Computed values

Crystal  Case  Theory  Remark  Result
SiO₂ on the basal planes of 4H-SiC  C atom (bonded to 1 C at 1.30 Å and 2 Si at 1.83 Å; bonded to the added C; 6.1 Å into the 4H-SiC from the interface at the C face (000-1) of 4H-SiC) at interstitial C (charge +1; spin moment 1 μB; 5.3 Å into the 4H-SiC from the interface at the C face (000-1) of 4H-SiC) in a stack  PBEsol ΔSCF on HSE06 geometries  atoms' shifts narrowly missed their lab check; one small model of the interface; the mean of any spin-split line; includes a move of the unpaired electrons, which photoemission may not show  core-level C 1s binding-energy shift (relative to the same atom without the defect) 0.80 eV
bare cubic TaN(100), distorted  C atom (in C3H10NSi; bonded to 3 H and Si, and to Ta of the surface) of reacted SiMe3(NHSiMe3) (split into C3H10NSi (on Ta) and C3H9Si (on Ta)), coverage 0.65 per nm²  PBEsol ΔSCF on r²SCAN+rVV10 geometries  not checked against measurements; the thin slab distorts; the surface is metastable, as it has a lower form; the slab is probably too thin, so it may be 0.4 eV off; other products may be lower  core-level C 1s binding-energy shift (relative to C bonded to 3 H and Si in gaseous SiMe3(NHSiMe3), after adding the adsorbate-free surface's work function) -1.44 eV
2×1-reconstructed Si(100) slab with both atoms of every dimer singly Cl-terminated  C atom (in C4H10Ga; bonded to 2 H, C and Ga; one of 2 alike) of reacted GaEt3 (split into C4H10ClGa (with Cl from the slab, with no bond to the surface) and C2H5 (on Si)), θ = 0.85 nm⁻²  PBEsol ΔSCF on r²SCAN+rVV10 geometries  not checked against measurements; other products may be lower  core-level C 1s binding-energy shift (relative to C bonded to 2 H, C and Ga in gaseous GaEt3) -0.69 eV
bare monoclinic HfO2(001)  C atom (in C2H5S; bonded to 2 H, C and S) of reacted EtSH (split into C2H5S (on Hf) and H (on O)), coverage 0.95 per nm²  r²SCAN ΔSCF on r²SCAN+rVV10 geometries  not checked against measurements; the surface is metastable, as it has a lower form; other products may be lower  core-level C 1s binding-energy shift (relative to C bonded to 2 H, C and S in gaseous EtSH) -1.14 eV; initial-state part of the C 1s shift (relative to C bonded to 2 H, C and S in gaseous EtSH) 0.30 eV; final-state (screening) part of the C 1s shift (relative to C bonded to 2 H, C and S in gaseous EtSH) -1.44 eV
(0001) face of beta-Si₃N₄ bearing 6.0 NH₂ and 6.0 NH species per square nanometre  C atom (in C12H30HfN3; bonded to 3 H and C; one of 6 alike) of the adsorbed product of the step N-H* + Hf(NEt2)4 → N-Hf(NEt2)3* + HNEt2, θ = 0.67 nm⁻²  PBEsol ΔSCF on r²SCAN+rVV10 geometries  not checked against measurements; the product may have lower forms  core-level C 1s binding-energy shift (relative to C bonded to 3 H and C in gaseous Hf(NEt2)4) -1.08 eV
bare Ru(0001)  C atom (in C2H6ClSi; bonded to 3 H and Si, and to Ru of the surface) of reacted SiMe2Cl2 (split into C2H6ClSi (on Ru) and Cl (on Ru)), coverage 0.99 per nm²  r²SCAN ΔSCF on r²SCAN+rVV10 geometries  not checked against measurements; other products may be lower  core-level C 1s binding-energy shift (relative to C bonded to 3 H and Si in gaseous SiMe2Cl2, after adding the adsorbate-free surface's work function) -1.78 eV; initial-state part of the C 1s shift (relative to C bonded to 3 H and Si in gaseous SiMe2Cl2, after adding the adsorbate-free surface's work function) 1.02 eV; final-state (screening) part of the C 1s shift (relative to C bonded to 3 H and Si in gaseous SiMe2Cl2, after adding the adsorbate-free surface's work function) -2.80 eV
bare Rh(111)  C atom (in CH3; bonded to 3 H, and to 3 Rh of the surface) of the adsorbed product of the step InMe3 → InMe2* + Me*, coverage 1.01 per nm²  r²SCAN ΔSCF on r²SCAN+rVV10 geometries  not checked against measurements; the product may have lower forms  core-level C 1s binding-energy shift (relative to C bonded to 3 H and In in gaseous InMe3, after adding the adsorbate-free surface's work function) -0.24 eV; initial-state part of the C 1s shift (relative to C bonded to 3 H and In in gaseous InMe3, after adding the adsorbate-free surface's work function) 2.69 eV; final-state (screening) part of the C 1s shift (relative to C bonded to 3 H and In in gaseous InMe3, after adding the adsorbate-free surface's work function) -2.93 eV
cubic diamond (carbon)  substitutional tungsten (W_C), charge +2, atom: C with 4 C at 1.52 to 1.63 Å and 1 W at 2.18 Å, 2.2 Å from the defect  r²SCAN ΔSCF  such values missed their lab check  core-level C 1s binding-energy shift (relative to the perfect crystal) 2.47 eV; initial-state part of the C 1s shift (relative to the perfect crystal) 2.78 eV; final-state (screening) part of the C 1s shift (relative to the perfect crystal) -0.31 eV
low-cristobalite SiO₂ (101) facet terminated by single silanols at 4.9/nm²  C atom (in C12H16HfN; bonded to H, 2 C and Hf; one of 8 alike) of the adsorbed product of the step O-Hf(MeCp)2(OMe)* + NH3 → O-Hf(MeCp)2(NH2)* + MeOH (earlier: Hf(MeCp)2Me(OMe) binds at O-H and loses Me as CH4), θ = 0.61 nm⁻²  r²SCAN ΔSCF on r²SCAN+rVV10 geometries  not checked against measurements; the product may have lower forms  core-level C 1s binding-energy shift (relative to C bonded to H, 2 C and Hf in gaseous Hf(MeCp)2Me(OMe), 1.42, 1.42 and 2.50 Å from its heavy neighbours) 0.38 eV; initial-state part of the C 1s shift (relative to C bonded to H, 2 C and Hf in gaseous Hf(MeCp)2Me(OMe), 1.42, 1.42 and 2.50 Å from its heavy neighbours) 0.89 eV; final-state (screening) part of the C 1s shift (relative to C bonded to H, 2 C and Hf in gaseous Hf(MeCp)2Me(OMe), 1.42, 1.42 and 2.50 Å from its heavy neighbours) -0.51 eV
bare TiN(100)  C atom (bonded to 3 H and S) of intact adsorbed MeSH, coverage 0.86 per nm²  r²SCAN ΔSCF on r²SCAN+rVV10 geometries  not checked against measurements  core-level C 1s binding-energy shift (relative to C bonded to 3 H and S in gaseous MeSH, after adding the adsorbate-free surface's work function) -2.47 eV; initial-state part of the C 1s shift (relative to C bonded to 3 H and S in gaseous MeSH, after adding the adsorbate-free surface's work function) 0.49 eV; final-state (screening) part of the C 1s shift (relative to C bonded to 3 H and S in gaseous MeSH, after adding the adsorbate-free surface's work function) -2.96 eV
clean RuAl(110) slab  C atom (bonded to 2 H and C, and to 2 Ru of the surface) of intact adsorbed C2H4, θ = 1.00 nm⁻²  r²SCAN ΔSCF on r²SCAN+rVV10 geometries  not checked against measurements  core-level C 1s binding-energy shift (relative to C bonded to 2 H and C in gaseous C2H4, after adding the adsorbate-free surface's work function) -1.63 eV; initial-state part of the C 1s shift (relative to C bonded to 2 H and C in gaseous C2H4, after adding the adsorbate-free surface's work function) 1.91 eV; final-state (screening) part of the C 1s shift (relative to C bonded to 2 H and C in gaseous C2H4, after adding the adsorbate-free surface's work function) -3.54 eV
O-covered Ir(111) (0.25 ML, fcc sites, 2×2)  C atom (in C5H5Ru; bonded to H, 2 C and Ru; one of 5 alike) of the adsorbed product of the step RuCp2 → Ru(C5H5)* + C5H5*, θ = 0.98 nm⁻²  PBEsol ΔSCF on r²SCAN+rVV10 geometries  not checked against measurements; the product may have lower forms  core-level C 1s binding-energy shift (relative to C bonded to H, 2 C and Ru in gaseous RuCp2, after adding the adsorbate-free surface's work function) 0.00 eV